orthorhombic HfRuNiZn [No. 47]
functional: HISS
theoretical band gap: 0.0 eV